Simulation summary

## Cu2HgSe4Si (space group I-4), -0.8% biaxial strain in the (001) plane
DFT-PBE results
cell volume per atom: 23.2 Å^3/atom